PET-MAD-S 1.6 (machine-learned potential) predicts that GeSi3O8 (C2, no. 5) (-0.5% strain applied along the [010] axis) has a strain energy of 0.051 meV atom⁻¹ and a σ_uniaxial (tensile > 0) of -0.235 GPa.
PBE gives MnFeNi6 (P4/mmm, no. 123) (+2.4% (110) biaxial strain) a unit cell dimension a of 3.577 Å, a c-axis lattice parameter of 7.282 Å, a ρ of 8.254 g/cm³, an average distance from each atom to its closest neighbor of 2.483 Å, a smallest first-neighbour distance of nickel of 2.483 Å and a longest Ni bond length in the first coordination shell of 2.576 Å.